Calculated properties

1. Ti6Al2O in Fm-3m: DFT (PBEsol) bulk modulus B0 144 GPa
2. ZrW2S5Se in Cm, at 6 GPa: SCAN+rVV10 V/N 18 A^3/atom
3. K2TlPO4 in Imm2: MACE-MPA-0 (machine-learned potential) bulk modulus B0 32 GPa
4. Al4N2PAs in Cm: DFT (r2SCAN) ΔHf -0.7 eV per atom